compound; case; theory; remark; electronic density of states D(EF) in cation layer 1 [per eV per cation]; electronic density of states D(EF) in cation layer 2 [per eV per cation]; electronic density of states D(EF) in cation layer 3 [per eV per cation]; electronic density of states D(EF) in cation layer 4 [per eV per cation]; electronic density of states D(EF) in cation layer 5 [per eV per cation]; electronic density of states D(EF) in cation layer 6 [per eV per cation]
(0001)-oriented wurtzite AlN between short-circuited (001)-oriented VN electrodes; 8 cation planes thick, rock-salt VN strained to fit the film, abrupt single-domain model, planes counted from the interface that the polarization points away from; r²SCAN+rVV10; "not checked against measurements; the electrode is strained by up to 7.3%; an electrode reconstructed"; 0.017; 0.0012; 0.00013; 1.6e-05; 2.5e-05; 0.00026
short-circuited Pt(001)/PbTiO3(001)/Pt(001) capacitor with a tetragonal P4mm film; 13 cation planes thick, ending in PbO, fcc Pt strained to fit the film, abrupt single-domain model, planes counted from the interface that the polarization points away from; r²SCAN+rVV10; not checked against measurements; 0.13; 0.033; 0.0046; 0.0012; 0.00014; 4.6e-05
a shorted capacitor of tetragonal (P4mm) BaTiO3 (001) between Pt(001) electrodes; 13 cation planes thick, ending in BaO, fcc Pt strained to fit the film, abrupt single-domain model, planes counted from the interface that the polarization points away from; r²SCAN+rVV10; not checked against measurements; 0.013; 0.023; 0.00030; 0.0016; 1.1e-05; 0.00012
short-circuited Mo(110)/Hf0.5Zr0.5O2(001)/Mo(110) capacitor with a polar Pca2_1 film; 6 cation planes thick, ordered alloy, bcc Mo strained to fit the film, abrupt single-domain model, polarization counted from cubic fluorite, planes counted from the interface that the polarization points away from; r²SCAN+rVV10; not checked against measurements; 0.098; 0.0058; 0.00037; 0.00070; 0.0085; 0.17
shorted thin-film capacitor of wurtzite-structured Al0.67Sc0.33N(0001) with Al-terminated CoAl(001) as top and bottom electrodes; 8 cation planes thick, ordered alloy with zigzag chains of the rarer cation, CsCl-type CoAl strained to fit the film, abrupt single-domain model, planes counted from the interface that the polarization points away from; r²SCAN+rVV10; not checked against measurements; 0.013; 0.0012; 0.00023; 5.5e-05; 0.00025; 0.0013
shorted thin-film capacitor of wurtzite-structured AlN(0001) with Co-terminated CoAl(001) as top and bottom electrodes; 8 cation planes thick, CsCl-type CoAl strained to fit the film, abrupt single-domain model, planes counted from the interface that the polarization points away from; r²SCAN+rVV10; not checked against measurements; 0.018; 0.0013; 0.00018; 3.4e-05; 0.00015; 0.0013
a shorted capacitor of polar (Pca21) Hf0.5Zr0.5O2 (001) between Ti-ended TiN(111) electrodes; 8 cation planes thick, ordered alloy, rock-salt TiN strained to fit the film, abrupt single-domain model, polarization counted from cubic fluorite, with Ti in place of all the outermost cations at its top interface, polarized away from the top interface, planes counted from the interface that the polarization points away from; r²SCAN+rVV10; "not checked against measurements; the film became distorted at an interface"; 0.67; 0.024; 0.0030; 0.00039; 0.00071; 0.010
shorted capacitor of wurtzite Al0.67Sc0.33N (0001) on Ti-ended TiN(111) and under Al(111); 8 cation planes thick, ordered alloy with zigzag chains of the rarer cation, rock-salt TiN and fcc Al strained to fit the film, abrupt single-domain model, polarized away from the top interface, planes counted from the interface that the polarization points away from; r²SCAN+rVV10; "not checked against measurements; the bottom electrode is strained by up to 5.6%; an electrode reconstructed"; 0.022; 0.0023; 0.00036; 8.1e-05; 0.00019; 0.00088
Pca2_1 HfO2(001) ferroelectric capacitor with IrAl(110) top and bottom electrodes in short circuit; 8 cation planes thick, CsCl-type IrAl strained to fit the film, abrupt single-domain model, polarization counted from cubic fluorite, planes counted from the interface that the polarization points away from; r²SCAN+rVV10; not checked against measurements; 0.051; 0.0017; 0.00015; 8.1e-06; 2.1e-05; 0.00026
short-circuited IrAl/BaTiO3/IrAl (001) heterostructure with Ir-terminated IrAl and with BaTiO3 in the tetragonal P4mm phase; 16 cation planes thick, ending in TiO2 below and BaO above, CsCl-type IrAl strained to fit the film, abrupt single-domain model, polarized away from the top interface, planes counted from the interface that the polarization points away from; r²SCAN+rVV10; "not checked against measurements; the electrode is strained by up to 6.2%"; 0.088; 0.33; 0.0040; 0.24; 0.0026; 0.16
short-circuited metal-insulator-metal stack (metal: W(110), insulator: wurtzite Al0.67Sc0.33N(0001)); 8 cation planes thick, ordered alloy with zigzag chains of the rarer cation, bcc W strained to fit the film, abrupt single-domain model, planes counted from the interface that the polarization points away from; r²SCAN+rVV10; not checked against measurements; 0.047; 0.0047; 0.00064; 0.00010; 0.00023; 0.0011
Pca2_1 Hf0.5Zr0.5O2(001) ferroelectric capacitor with RuAl(110) top and bottom electrodes in short circuit; 8 cation planes thick, ordered alloy, CsCl-type RuAl strained to fit the film, abrupt single-domain model, polarization counted from cubic fluorite, polarized from bottom to top, with one O vacancy in the outermost layer at the top interface, one per 79 Å², neutral cell, planes counted from the interface that the polarization points away from; r²SCAN+rVV10; not checked against measurements; 0.064; 0.0032; 0.00024; 1.9e-05; 3.9e-05; 0.00054
short-circuited metal-insulator-metal stack (metal: Pt(111), insulator: wurtzite Al0.67Sc0.33N(0001)); 8 cation planes thick, ordered alloy with zigzag chains of the rarer cation, at +1% biaxial strain, fcc Pt strained to fit the film, abrupt single-domain model, planes counted from the interface that the polarization points away from; r²SCAN+rVV10; not checked against measurements; 0.021; 0.0042; 0.00045; 0.00014; 0.00040; 0.0011
MFM capacitor of tetragonal (P4mm) KNbO3 (001) with its TiC(001) top and bottom electrodes shorted; 17 cation planes thick, ending in NbO2, rock-salt TiC strained to fit the film, abrupt single-domain model, planes counted from the interface that the polarization points away from; r²SCAN+rVV10; "not checked against measurements; the electrode is strained by up to 8.1%"; 0.11; 0.0014; 0.014; 0.00032; 0.022; 0.00060
short-circuited metal-insulator-metal stack (metal: Ta(111), insulator: wurtzite AlN(0001)); 8 cation planes thick, bcc Ta strained to fit the film, abrupt single-domain model, planes counted from the interface that the polarization points away from; r²SCAN+rVV10; "not checked against measurements; an electrode reconstructed"; 0.0060; 0.00072; 7.2e-05; 1.3e-05; 7.7e-05; 0.00047
short-circuited Rh(001)/BaTiO3(001)/Rh(001) capacitor with a tetragonal P4mm film; 16 cation planes thick, ending in TiO2 below and BaO above, fcc Rh strained to fit the film, abrupt single-domain model, polarized toward the top interface, reached by spontaneous reversal from the opposite polarity, planes counted from the interface that the polarization points away from; r²SCAN+rVV10; not checked against measurements; 0.16; 0.0065; 0.0069; 0.00017; 0.00029; 4.8e-06